{"formula": "InGa₃Se₄", "sg": "P3m1", "xc": "PBEsol+D3(BJ)", "remark": "doubtful: it includes the strain energy of another functional's geometry", "heat of formation [eV/atom]": -0.48}
{"formula": "GaS", "sg": "F4̄3m", "measured": "GaS (P63/mmc): formation enthalpy -209.2 kJ/mol (298 K)", "xc": "vdW-DF-cx", "heat of formation [eV/atom]": -0.33}
{"formula": "Sr2ZrSnO6", "sg": "P4/mmm", "xc": "SCAN", "remark": "doubtful: it includes the strain energy of another functional's geometry", "heat of formation [eV/atom]": -3.08}
{"formula": "Hf₂SiC₃", "sg": "Cm", "xc": "r2SCAN", "remark": "doubtful: it includes the strain energy of another functional's geometry", "heat of formation [eV/atom]": 0.28}
{"formula": "CeIr3B2", "sg": "P6/mmm", "xc": "MACE-MPA-0 (machine-learned potential)", "heat of formation [eV/atom]": -0.68}
{"formula": "Sc5InN6", "sg": "C2/m", "xc": "PW91", "remark": "doubtful: it includes the strain energy of another functional's geometry", "heat of formation [eV/atom]": -1.58}
{"formula": "Zn₈S₅Se₃", "sg": "P3m1", "xc": "r2SCAN", "heat of formation [eV/atom]": -0.92}
{"formula": "KFe₂Sb₂", "sg": "I4/mmm", "xc": "PBE", "remark": "doubtful: it includes the strain energy of another functional's geometry", "heat of formation [eV/atom]": -0.01}
{"formula": "Hf4Zr2CP5", "sg": "Cm", "xc": "AM05", "remark": "doubtful: it includes the strain energy of another functional's geometry", "heat of formation [eV/atom]": -1.24}
{"formula": "Sr₂RuSnO₆", "sg": "I4/m", "xc": "PBE", "remark": "doubtful: it includes the strain energy of another functional's geometry", "heat of formation [eV/atom]": -1.93}
{"formula": "Al5Sb3Bi2", "sg": "R3m", "xc": "PBE", "heat of formation [eV/atom]": -0.07}
{"formula": "Sn₂SSe", "sg": "Pmn2₁", "xc": "LDA", "remark": "doubtful: it includes the strain energy of another functional's geometry", "heat of formation [eV/atom]": -0.47}
{"formula": "Li₂TaNbO₆", "sg": "P4/m", "xc": "PBEsol", "heat of formation [eV/atom]": -2.64}
{"formula": "Ge₂ScGaTe₅", "sg": "P3m1", "xc": "rev-vdW-DF2", "heat of formation [eV/atom]": -0.42}
{"formula": "ZrSiO₄", "sg": "Pmc2₁", "measured": "ZrSiO4 (phase not stated): formation enthalpy -2033.4 kJ/mol, or -3.5125 eV/atom (298 K)", "xc": "SevenNet-0 (machine-learned potential)", "heat of formation [eV/atom]": -3.00}
{"formula": "MgGeN₂", "sg": "P3m1", "xc": "WC", "remark": "doubtful: it includes the strain energy of another functional's geometry", "heat of formation [eV/atom]": -0.49}
{"formula": "Ho2Mn5Rh6Co6", "sg": "R3m", "xc": "PBE", "heat of formation [eV/atom]": -0.20}
{"formula": "Ge2SnTiO6", "sg": "R3m", "xc": "PBE", "heat of formation [eV/atom]": -1.77}
{"formula": "Cd₂CuO₃", "sg": "Immm", "xc": "PBEsol", "heat of formation [eV/atom]": -0.84}
{"formula": "Cd₂SeTe", "sg": "R3̄m", "xc": "r2SCAN+rVV10", "heat of formation [eV/atom]": -0.50}
{"formula": "Nb2WRuO8", "sg": "Cmm2", "xc": "PBE", "heat of formation [eV/atom]": -2.08}
{"formula": "PbGe", "sg": "P-3m1", "xc": "r2SCAN", "heat of formation [eV/atom]": 0.22}
{"formula": "tetragonal SnF₂", "measured": "SnF2 (C2/c): formation enthalpy -648.5 kJ/mol (298.15 K)", "xc": "PBE", "heat of formation [eV/atom]": -2.26}
{"formula": "In₃AlO₆", "sg": "R32", "xc": "PBE", "remark": "doubtful: it includes the strain energy of another functional's geometry", "heat of formation [eV/atom]": -1.84}
{"formula": "TlGaTe₂", "sg": "I4/mcm", "xc": "LDA", "remark": "doubtful: it includes the strain energy of another functional's geometry", "heat of formation [eV/atom]": -0.02}
{"formula": "TaNbN2", "sg": "Ama2", "xc": "LDA", "remark": "doubtful: it includes the strain energy of another functional's geometry", "heat of formation [eV/atom]": -1.56}
{"formula": "Ba₂HfTiSe₆", "sg": "P3̄m1", "xc": "PBEsol", "heat of formation [eV/atom]": -1.56}
{"formula": "AgMg", "sg": "R3̄m", "measured": "AgMg (B2, Pm-3m): formation enthalpy -37.6 kJ/mol", "xc": "AM05", "heat of formation [eV/atom]": -0.12}
{"formula": "TaWCN", "sg": "Pmm2", "xc": "LDA", "remark": "doubtful: it includes the strain energy of another functional's geometry", "heat of formation [eV/atom]": -0.77}
{"formula": "Pb₂ZrTiO₆", "sg": "Amm2", "xc": "SevenNet-0 (machine-learned potential)", "heat of formation [eV/atom]": -2.40}
{"formula": "IrCo2Al", "sg": "P4/mmm", "xc": "r2SCAN", "remark": "doubtful: it includes the strain energy of another functional's geometry", "heat of formation [eV/atom]": -0.21}
{"formula": "Sc2TiSiO7", "sg": "Cm", "xc": "PBE", "heat of formation [eV/atom]": -3.23}